orthorhombic La2NiCuGe4 [Amm2, #38]
functional: mBEEF
DOS within ~0.2 eV of EF: 0.329 states/eV per atom